Calculated properties

1. Sb<sub>2</sub>SiO<sub>5</sub> (space group Cmc2<sub>1</sub>): DFT-PBEsol mean atomic volume 13.4 Å³ per atom
2. normal spinel Mg2TiO4 (space group Fd-3m): hybrid DFT (HSE06) mean atomic volume 10.5 Å³ per atom